formula & symmetry & system & method & remark & result \\
\hline
Co3Sn2Pd2Ni & P-4m2 & - & v2-sregTM & - & average DOS within approximately ±0.2 eV of the Fermi level 0.736 states/eV per atom; spin polarization around the Fermi energy -38.98 %; largest local magnetic moment (spin contribution) 1.620 μB \\
TbSF & P4/nmm & - & MS-B86bl & doubtful: the cells may be in different spin or electronic states, so their differences needn't come from the stated change & average DOS within approximately ±0.2 eV of the Fermi level 1.689 states/eV per atom \\
Nb2AuC & P63/mmc & (11-20) biaxial strain, ε = +1% & vdW-DF2 & - & average DOS within approximately ±0.2 eV of the Fermi level 0.559 states/eV per atom \\
Cu3FeS4 & I-42m & - & BLYP & - & average DOS within approximately ±0.2 eV of the Fermi level 0.595 states/eV per atom; spin polarization around the Fermi energy 20.55 %; largest local magnetic moment (spin contribution) 2.293 μB \\